Within r2SCAN, CsZr11Al3Sb2 in P4/mmm is found to have a B0 of 54 GPa.
Hf2ZrGe3 in Pnma, no. 62 was studied in r2SCAN, where its calculated density equals 10.03 g/cm³, its decomposition energy (negative if stable) equals 11 meV/atom, its cohesive energy (E_coh) equals 5.76 eV per atom and its D(EF) equals 0.15 per eV per atom.
CoMn3Mo2N6 in R3m was studied in r2SCAN, where its net magnetic moment μ equals 0.00 Bohr magnetons per atom.
PbSnP2S6 in P21, no. 4 was studied in HSE06, where its calculated band gap Eg equals 2.60 eV.
Within r2SCAN, the (21-31) surface of Sc6MoO12 in R-3, no. 148 is found to have a surface energy per unit area of 1.02 J/m².
YBi3Mg10O16 in P1, no. 1 was studied in r2SCAN, where its G-modulus equals 55 GPa and its Young's modulus (Y) equals 140 GPa.
La10Zn6O21 in Ima2, no. 46 was studied in r2SCAN+U, where its formation energy from the elements equals -3.05 eV per atom.
CaPbS2 in R-3m, no. 166 was studied in r2SCAN+rVV10, where its calculated density equals 5.24 g/cm³, its decomposition energy (negative if stable) equals 23 meV/atom and its cohesive energy (E_coh) equals 4.42 eV per atom.
The (110) surface of Bi2Pt2O7 in Fd-3m was studied in r2SCAN (remark: may be polar), where its surface energy per unit area equals 1.00 J/m².
Within r2SCAN, GdPaO4 in P4/mmm, no. 123 is found to have a maximum atomic magnetic moment μ_max of 6.88 Bohr magnetons, a magnetic polarization J of 0.00 T and an energy by which FM order is favored over the best competing order of -1 meV per magnetic atom.
ZnIn2Ge3O10 in Amm2 was studied in r2SCAN, where its V/N equals 13.0 Å³/atom.
The (110) surface of Ti2Fe4SnSi in P4/mmm, no. 123 was studied in r2SCAN, where its surface energy per unit area equals 2.26 J/m².
Ti2Ru3Sb in P-3m1, no. 164 was studied in r2SCAN, where its formation energy from the elements equals -0.60 eV per atom.
Within r2SCAN, BaLuCuS3 in Cmcm, no. 63 is found to have a V/N of 22.4 Å³/atom.
The (01-12) surface of lanthanum indium oxide (LaInO3) in R-3, no. 148 was studied in r2SCAN, where its surface energy per unit area equals 0.87 J/m².
SrPr2Sc2O7 in Cmc21 was studied in r2SCAN+rVV10 (remark: 4f moments left out), where its net magnetic moment μ equals 0.00 Bohr magnetons per atom.
SrZnSi in P63/mmc, no. 194 was studied in r2SCAN, where its average energy of a set of vacancies equals 1.90 eV.
ZrAl in R-3m, no. 166 was studied in r2SCAN, where its average energy of a set of vacancies equals 1.99 eV.
Hf5Ti2N8 in Cmcm was studied in r2SCAN, where its B0 equals 262 GPa.
Within r2SCAN+rVV10, CuInGeSe4 in I-4, no. 82 is found to have a calculated density of 5.35 g/cm³, a decomposition energy (negative if stable) of -4 meV/atom and a cohesive energy (E_coh) of 3.54 eV per atom.
The (110) surface of Mg3Zn5Pt4O16 in Cmm2, no. 35 was studied in r2SCAN (remark: may be polar), where its surface energy per unit area equals 1.65 J/m².
The (110) surface of ZrTiBi in I4/mmm, no. 139 was studied in r2SCAN+rVV10, where its surface energy per unit area equals 1.27 J/m².
Within r2SCAN+rVV10, against HSE06's band edges, germanium on the arsenic site (GeAs) in AsTeS2 in P1, no. 1 is found to have a deepest defect transition level, from the nearer of the VBM and CBM of 0.61 eV, a donor ionisation energy (EC − ED) of 0.98 eV, an acceptor level above the VBM of 0.61 eV, a classical capture barrier height in the configuration coordinate diagram of 0.10 eV and an acceptor-related emission peak energy of 0.43 eV.
Pb3TiO5 in P21, no. 4 was studied in r2SCAN, where its G-modulus equals 22 GPa and its Young's modulus (Y) equals 52 GPa.